Simulation summary

| compound | symmetry | method | electron band mass [m_e] |
|---|---|---|---|
| monoclinic Na₂CsSbSeS₃ | #8 | r2SCAN+SOC | 0.99 |